Compound & Case & Theory & Nearest-neighbor O-Ru distance (shortest) [Å] & Oxygen solute charge by Bader partitioning [e] & Voronoi volume of the O solute [Å^3] \\
\hline
interstitial O at the asymmetric 64° grain boundary (8 -9 1 12)/(3 2 -5 -18) in hcp Ru & site ranked 99 of 159 from the most stable by a learned potential, 0.8 solute atoms per nm² & r²SCAN & 1.96 & -1.01 & 9.7 \\